Computed values

Q: What does WC give for trigonal RbKGeF6 [P3m1, trigonal] (remark: doubtful: it includes the strain energy of another functional's geometry)?
A: The ΔE_f is -2.74 eV atom⁻¹.

Task: estimate the SCAN+rVV10 result for CeO [Fm-3m].
Answer: ΔE_f -3.17 eV atom⁻¹